Calculations on Ga₂Se₅ (space group C2) with r2SCAN+rVV10 yield a volume of 25.2 Å^3/atom. Calculations on the (211) surface plane of Sc₃HfTc₂Al₂ (space group Pn3̄m) with r²SCAN (remark: perhaps lowered by a distortion) yield a surface energy per unit area of 2.02 J/m^2. With r2SCAN+U, we obtain for Li2FeRhO4 (space group Imma) a total magnetic moment per atom of 0.00 μ_B/atom. Calculations on RaAl12O19 (space group P63mc) with r²SCAN yield a volume of 9.5 Å^3/atom. With HSE, we obtain for Ba2Y2O5 (space group C2/m) a calculated VBM–CBM gap of 4.35 eV. With r²SCAN, we obtain for the (10-12) surface of ZrTi2 (space group P6/mmm) a work function Φ of 3.66 eV. Calculations on Ta₃NbC₄ (space group R3̄m) with r²SCAN yield a total magnetic moment per atom of 0.00 μ_B/atom. Calculations on YTiSi (space group P4/nmm) with r2SCAN+rVV10, from the Fermi surface yield a mean plasma frequency of 2.86 eV. With Slack's formula on r2SCAN's elastic constants, we obtain for PtSiS (space group P2₁3) a lattice thermal conductivity at 300 K from the Slack model of 14.1 W m⁻¹ K⁻¹. With r²SCAN, we obtain for CaYSe₂ (space group P4/mmm) a calculated VBM–CBM gap of 0.00 eV. With r2SCAN+rVV10, we obtain for Ge₆W₈Mo₃As₆Te₅Se₂S₁₅ (space group P3) a mass per unit volume of 6.68 g/cm^3, an E_hull (compound itself excluded from the hull) of 31 meV/atom and a cohesive energy of the solid of 4.79 eV atom⁻¹. With r2SCAN+rVV10, we obtain for the (100) surface plane of HfTi₃O₈ (space group P4̄m2) an ionization energy of 7.38 eV. With r2SCAN+rVV10, we obtain for the (111) surface plane of CaCo₂O₄ (space group P2/m) (non-spin-polarized) an ionization energy of 3.83 eV. With BSE on r2SCAN, we obtain for (NO₂)B₂F₇ (space group C2) an oxygen K-edge XANES linear dichroic signal of 11.64 Mb and a redshift of the first oxygen K-edge peak from the conduction band onset by the Bethe-Salpeter equation of 8.6 eV. Calculations on the (011̄5) surface plane of NaCuS (space group R3m) with r2SCAN+rVV10 (remark: may be polar) yield a surface energy per unit area of 0.48 J/m^2. Calculations on CuPd₂O₃ (space group Cccm) (temperature: 300) with Boltzmann equation in r2SCAN+U (remark: without scattering by spins) yield an average κ_lat (r2SCAN+U, 300 K) of 54.7 W m⁻¹ K⁻¹, a lattice thermal conductivity along the least conductive direction at 300 K (BTE, r2SCAN+U) of 46.92 W m⁻¹ K⁻¹ and a ratio of maximum to minimum directional lattice thermal conductivity at 300 K from the Boltzmann transport equation with r2SCAN+U of 1.27. Calculations on SnGe₄Te₅ (space group R3m) with HSE06+D3 yield a calculated lowest direct bandgap of 0.83 eV, a mass per unit volume of 6.14 g/cm^3 and an E_hull (compound itself excluded from the hull) of 11 meV/atom. With r²SCAN, we obtain for LiNbIr₆ (space group P6̄m2) a formation energy per atom of -0.31 eV atom⁻¹. Experiment gives Y2Si2O7 (γ, P21/c) a bulk modulus of 112 GPa (ceramic). With r2SCAN, Reuss's bound at 300 K, we obtain for alpha-YDS (space group P1̄) a bulk modulus in the Reuss approximation at T = 300 K from the r2SCAN meta-GGA of 128.5 GPa. Calculations on Nd₈Th (space group I4/mmm) with r²SCAN yield an α²F-weighted log-average phonon energy from r2SCAN of 7.3 meV, an intrinsic London penetration depth calculated with r²SCAN of 75 nm, an intrinsic coherence length ξ0 from r²SCAN of 48 nm, a Fermi-surface variation of the superconducting energy gap Δ calculated with r2SCAN of 20 % and an electron–phonon coupling constant times mean square phonon energy in r2SCAN of 67 meV². With r2SCAN+rVV10, we obtain for W₃MoS₈ (space group P6̄m2) a bulk elastic modulus of 60 GPa. Calculations on the (021) surface plane of disodium dimolybdate (space group C2/m) with r²SCAN yield a surface energy per unit area of 0.30 J/m^2. Calculations on Li3Ti4Pd2Pt2In3Sn (space group Cm) with r2SCAN+rVV10 yield a volume of 16.4 Å^3/atom. Calculations on Ag₄Ni₂TeO₇ (space group C2) with r2SCAN+U yield a modulus of rigidity of 22 GPa and a Young's modulus (Y) of 60 GPa. With r²SCAN, we obtain for the (101̄4) surface plane of HfTiN₂ (space group R3̄m) a work function Φ of 2.35 eV. Calculations on TlErSe2 (space group R-3m) with r2SCAN+rVV10 yield a bulk elastic modulus of 48 GPa. With r²SCAN, we obtain for TlTaO2F2 (space group P21/c) a mass per unit volume of 7.44 g/cm^3, an E_hull (compound itself excluded from the hull) of 16 meV/atom and a cohesive energy of the solid of 5.73 eV atom⁻¹. Calculations on Be4O3(SeO4) (space group P1) with r²SCAN yield a modulus of rigidity of 52 GPa and a Young's modulus (Y) of 130 GPa. With r²SCAN, we obtain for the (001) surface of SrMo4O8 (space group P-1) (remark: may be polar) a surface energy per unit area of 1.13 J/m^2. Calculations on Ni₂GaGe (space group Fm3̄m) with r²SCAN yield a bulk elastic modulus of 165 GPa. Calculations on NdBiTe (space group P4/nmm) with r2SCAN+rVV10 yield a formation energy per atom of -1.31 eV atom⁻¹. With r²SCAN, we obtain for trirubidium phosphate (space group Pnma) a bulk elastic modulus of 38 GPa.